Simulation summary

| Formula | Space group | Functional | Result |
|---|---|---|---|
| Co2TeO6 | P2_12_12 | DFT-r2SCAN | density 6.31 g/cm³; energy above competing phases 65 meV/atom; cohesive energy 4.32 eV/atom |
| hcp TcH | - | DFT-r2SCAN | bulk modulus 313 GPa |
| intermetallic Sc5Ni4Cd | P4/mmm | DFT-r2SCAN | shear modulus 43 GPa; Young's modulus 113 GPa |
| Cs2HfSeS2 | Cmcm | DFT-r2SCAN | net magnetic moment 0.0 μB/atom |